Computed values

## Sr<sub>4</sub>GeTe<sub>2</sub> [Cc, no. 9]
r2SCAN+rVV10 results
incompressibility: 34 GPa

## LiCuMg<sub>10</sub>Zn<sub>16</sub>Te<sub>27</sub> [R3m, no. 160]
r2SCAN results
incompressibility: 43 GPa